{"formula": "C substituting for O in a stack of a-HfO2 and a-SiO2 between TiN(001) electrodes, with 1.7 extra O per nm²", "case": "in the electrode's outer plane at interface 2 (with the amorphous SiO2), at a site bonded to 1 Si + 1 Ti, 8.6×10¹³ per cm²", "xc": "DFT-r2SCAN", "remark": "one site in one model; the defect moves or rebonds away from this site; includes a wider rearrangement of the stack; only its sign was checked against measurements", "ΔSBH for electrons (positive = increase in effective work function) [eV]": 0.05}